Formula	Symmetry	System	Method	Remark	Result
CdZnSe2	Cm	(010) surface, 4.1 Å film	PBE0@PBE	-	electron affinity 2.96 eV
Hf2CO	R-3m, rhombohedral	-	DFT (LDA)	doubtful: it includes the strain energy of another functional's geometry	formation energy -2.02 eV atom⁻¹